At the PBEsol level, Sc2Zr3Co2 in C2/m (at 6 GPa) shows a density of states within about 0.2 eV of the Fermi level of 1.073 states/eV per atom.

According to HSE12s, InHfSc2 in P4/mmm, tetragonal has a density of states within about 0.2 eV of the Fermi level of 0.822 states/eV per atom, a mean Fermi velocity of 3.725 10⁵ m/s, a shear modulus (Hill average) of 44.42 GPa, a Young's modulus (Hill average) of 112.0 GPa, an elastic constant C11 of 144.3 GPa and an elastic constant C12 of 20.07 GPa.

At the LDA level, SnPt2Sc in Cmcm, orthorhombic (with the lattice vectors of ScPt2Ge) shows a density of states within about 0.2 eV of the Fermi level of 0.265 states/eV per atom.

At the LDA level, FeAlSn in I4mm shows a density of states within about 0.2 eV of the Fermi level of 0.396 states/eV per atom, a mean Fermi velocity of 3.492 10⁵ m/s, a spin polarisation near the Fermi level of -3.06 %, a largest spin moment on one atom of 1.006 μB, a magnetocrystalline anisotropy (positive for an easy axis) of 0.017 meV/atom and a magnetocrystalline anisotropy per volume (positive for an easy axis) of 0.187 MJ/m³.

According to HSEsol, hcp aluminum (applied [0001]–[11-20] shear of +5.4%) has a density of states within about 0.2 eV of the Fermi level of 0.357 states/eV per atom and a mean Fermi velocity of 16.14 10⁵ m/s.

According to GAM, GaFe in Pm-3m, cubic has a density of states within about 0.2 eV of the Fermi level of 1.161 states/eV per atom, a mean Fermi velocity of 3.080 10⁵ m/s, a spin polarisation near the Fermi level of -76.26 %, an elastic constant C11 of 107.6 GPa, an elastic constant C12 of 136.9 GPa and an elastic constant C44 of 123.5 GPa.

According to PBEsol, NiAs-type SnIr (biaxially strained by +1.5% in the (11-20) plane) has a density of states within about 0.2 eV of the Fermi level of 0.386 states/eV per atom, a mean Fermi velocity of 7.909 10⁵ m/s, an energy relative to the unstrained cell of 5.737 meV/atom and a mean in-plane stress, positive in tension of 3.154 GPa.

At the HSE06 level, antimony phosphide in C2/m, monoclinic (external pressure of 1 GPa) shows a density of states within about 0.2 eV of the Fermi level of 0.166 states/eV per atom and a mean Fermi velocity of 14.26 10⁵ m/s.